Crystal, Symmetry, Case, Functional, Density of electronic states g(E) within roughly 0.4 eV on either side of the Fermi level [states/eV per atom]
TiHf5NbC7 (titanium hafnium niobium carbide), #8, "N at the C position (site 2 of 7), 1/21 substitution", r2SCAN, 0.186